Simulation summary

| formula | symmetry | theory | bulk modulus [GPa] |
|---|---|---|---|
| C$_{3}$GeSi$_{3}$Sn | #25 | GFN1-xTB (tight binding) | 158 |